Q: What does HSE06 give for NiAu₄Cd in P4/mmm?
A: The density of electronic states g(E) within roughly 0.2 eV on either side of the Fermi level is 0.324 states/eV per atom.

Q: What does HSE03 give for Mn2CoSn in F-43m (-1.2% uniaxial strain along [111])?
A: The density of electronic states g(E) within roughly 0.2 eV on either side of the Fermi level is 0.399 states/eV per atom, the DOS spin polarization near EF is -34.10 %, the highest spin moment of any atom is 4.016 μ_B, the strain energy per atom is 1.197 meV per atom and the uniaxial stress (tension positive) is -2.409 GPa.

Task: estimate the LDA result for CaLa2Cd3 in P4/mmm (on the lattice of CaLa2Zn3).
Answer: density of electronic states g(E) within roughly 0.2 eV on either side of the Fermi level 0.878 states/eV per atom

Q: What does r2SCAN give for HfTiZnIn in P4mm?
A: The density of electronic states g(E) within roughly 0.2 eV on either side of the Fermi level is 0.945 states/eV per atom and the Fermi velocity averaged over the Fermi surface is 2.648 10⁵ m/s.

Task: estimate the r2SCAN result for Ti₂MoNi in Fm3̄m (constrained to the Ti₂MoAl lattice).
Answer: density of electronic states g(E) within roughly 0.2 eV on either side of the Fermi level 0.507 states/eV per atom, Fermi velocity averaged over the Fermi surface 3.262 10⁵ m/s, DOS spin polarization near EF 13.70 % and highest spin moment of any atom 0.297 μ_B

Q: What does r2SCAN+D3(BJ)-ATM give for bcc Ba ((001)-plane biaxial strain: +1.5%)?
A: The density of electronic states g(E) within roughly 0.2 eV on either side of the Fermi level is 1.255 states/eV per atom, the Fermi velocity averaged over the Fermi surface is 3.919 10⁵ m/s, the intraband plasma frequency ωp (isotropic average) is 2.929 eV, the Drude plasma frequency for light polarized in the basal plane is 2.949 eV, the Drude plasma frequency for light polarized along c is 2.888 eV and the bulk resistivity × MFP, directional mean is 25.06 10⁻¹⁶ Ω m².

Task: estimate the r2SCAN+rVV10 result for Zr₃SeTe₅ in P3m1 ((0001)-plane biaxial strain: -1.6%).
Answer: density of electronic states g(E) within roughly 0.2 eV on either side of the Fermi level 0.239 states/eV per atom

Q: What does r2SCAN+SOC give for InGa₃PSb₃ in P3m1 (constrained to the InGa₃PAs₃ lattice)?
A: The density of electronic states g(E) within roughly 0.2 eV on either side of the Fermi level is 0.111 states/eV per atom.

Q: What does LDA give for Sn₄PbGeSi₂ in Cm ((001)-plane biaxial strain: +3%)?
A: The density of electronic states g(E) within roughly 0.2 eV on either side of the Fermi level is 0.105 states/eV per atom, the strain energy per atom is 14.65 meV per atom and the mean in-plane normal stress in the tension-positive convention is 2.658 GPa.

Task: estimate the r2SCAN result for LaScNi2Al4 in Amm2.
Answer: density of electronic states g(E) within roughly 0.2 eV on either side of the Fermi level 0.588 states/eV per atom

Q: What does r2SCAN+SOC give for YTiRuAg in P4mm?
A: The density of electronic states g(E) within roughly 0.2 eV on either side of the Fermi level is 0.852 states/eV per atom and the Fermi velocity averaged over the Fermi surface is 2.998 10⁵ m/s.

Task: estimate the HSE06 result for CoMoCu in P4/nmm.
Answer: density of electronic states g(E) within roughly 0.2 eV on either side of the Fermi level 0.320 states/eV per atom